Calculated properties

formula, symmetry, system, functional, remark, result, measured
NaSb3O9, P6/mmm, +1% biaxial strain in the (0001) plane, PBE, -, strain normal to the (0001) plane -0.128 %, -
Y₂ScGaN₄, No. 166, -, PBE, -, calculated smallest direct gap 1.409 eV, -
Ti₂GeO₂, -, "2D sheet, on the lattice of Ta2GeO2", PBEsol, -, work function 5.39 eV, -
TiCd₂, No. 194, -, PBE, doubtful, density of states within about 0.4 eV of the Fermi level 0.735 states/eV per atom; largest spin moment on one atom 1.076 μB, -
InCu₃O₂, No. 3, -, PBE, -, lattice constant a 4.685 Å; lattice constant b 4.385 Å; lattice constant c 9.647 Å; density 5.780 g/cm³; mean distance to the nearest neighbour 1.947 Å; β of the conventional cell 102.0 °, -
HfSSe, -, 2D sheet, HSE06@PBE, -, electron affinity 4.64 eV, -
PbZnSe₂, No. 166, on the lattice of PbCdSe2, PBEsol, -, mean distance to the nearest neighbour 2.861 Å; mean distance from the Zn site to its 6 nearest neighbours 2.779 Å, -
CsCl-type TmMg, -, -, LDA, without LO-TO splitting, top optical phonon 211 cm⁻¹, -
InGa₃O₆, No. 146, -1.5% uniaxial strain along [0001], PBE, -, calculated band gap 2.18 eV, (In0.25Ga0.75)2O3 (alloy): band gap = 4.55 eV (film)
Ag₅In₃Sb₄, No. 25, -, PBEsol, -, longest distance from Ag to its first shell of neighbours 3.389 Å, -
CuNiSb₂, No. 164, -, PBE, -, calculated band gap 0.00 eV, -
PrFe2GaBi, I4mm, -, SCAN, 4f moments left out, density of states within about 0.2 eV of the Fermi level 0.514 states/eV per atom; spin polarisation near the Fermi level -30.64 %; largest spin moment on one atom 2.597 μB, -
Be₉V₆Mn₆Cu₈, No. 225, -, PBE, -, energy of formation 0.13 eV per atom, -
In₂AsSb, No. 115, -, PBE, doubtful, density 5.416 g/cm³, -
NaLi₃Se₂, No. 67, -, PBEsol, -, volume 28.5 Å³ per atom, -
In₃Al₅As₈, No. 156, -, LDA, doubtful: it includes the strain energy of another functional's geometry, energy of formation -0.36 eV per atom, -